amorphous InGaZnO4 of low density (5.24 g/cm³), Zn atom (bonded to 4 O at 1.89 to 2.05 Å) (the lower in coupling of 2 such), defect-free, quenched sample 1 by HSE06 on r²SCAN geometries (remark: such values missed their lab check; a learned potential made the glass) => quadrupole coupling C_Q of ⁶⁷Zn 18.0 MHz